Simulation summary

DFT-r2SCAN gives Co3 La1 (R-3m) a main component Vzz of the EFG tensor at La of -15.7 ×10²¹ V/m², a (Vxx − Vyy)/Vzz at the La site of 0.00, a magnitude of e²qQ/h at the La site of 78.2 MHz and a highest La NQR frequency of 16.8 MHz.